Computed values

Compound, Space group, Case, Method, Remark, ¹³⁹La Fermi contact hyperfine coupling [MHz], Anisotropic ¹³⁹La hyperfine coupling constant b (A∥ = a + 2b) [MHz]
hexagonal lanthanum oxide, P-3m1, "vacancy–Ge defect pair (V_O–Ge_La), charge 0, spin 1/2, on the O site with 4 La at a mean 2.39 Å, about Cs symmetry, nucleus: La with 7 O at 2.34 to 2.94 Å, 3.89 Å from the atom with the most spin, mean of 2 alike", r2SCAN on HSE06 geometries, this charge is never the stable one; the isotropic part lacks core polarization, 6.71, 2.76